Simulation summary

RPBE run on cluster of 5 Zn atoms on the bare ZrN(100) surface, lowest-energy structure found, unreacted with the surface (remark: the same calculation in r2SCAN+rVV10 missed its lab check; a larger cell may hold a lower, longer shape) finished: E_b = [n E_adatom/slab − E_cluster/slab − (n − 1) E_slab]/n = 0.25 eV, energy per atom relative to the bulk metal = 0.36 eV, binding energy per atom relative to free atoms (positive = bound) = 0.38 eV, fragmentation energy into adsorbed clusters of 3 and 2 atoms = 0.54 eV
r²SCAN+rVV10 run on 6-atom magnesium cluster on the (111) surface of iridium, lowest-energy structure found, unreacted with the surface (remark: this method missed its lab check) finished: E_b = [n E_adatom/slab − E_cluster/slab − (n − 1) E_slab]/n = -0.15 eV, dissociation energy for loss of one atom as an isolated adatom = -0.22 eV, energy per atom relative to the bulk metal = -1.02 eV, binding energy per atom relative to free atoms (positive = bound) = 2.84 eV, fragmentation energy into adsorbed clusters of 4 and 2 atoms = -0.20 eV, fragmentation energy into adsorbed clusters of 3 and 3 atoms = -0.43 eV
DFT-PBEsol run on cluster of 2 Mg atoms on the bare TiN(100) surface, lowest-energy structure found, unreacted with the surface (remark: the same calculation in r2SCAN+rVV10 missed its lab check) finished: E_b = [n E_adatom/slab − E_cluster/slab − (n − 1) E_slab]/n = 0.28 eV, dissociation energy for loss of one atom as an isolated adatom = 0.56 eV, energy per atom relative to the bulk metal = 0.72 eV, binding energy per atom relative to free atoms (positive = bound) = 1.00 eV
r²SCAN+rVV10 run on cluster of 6 Mn atoms on the bare GaN(10-10) surface, lowest-energy structure found, unreacted with the surface (remark: this method missed its lab check; the intact adatom is only metastable; a larger cell may hold a lower, longer shape; the flat form isn't level) finished: E_b = [n E_adatom/slab − E_cluster/slab − (n − 1) E_slab]/n = 0.37 eV, dissociation energy for loss of one atom as an isolated adatom = 0.18 eV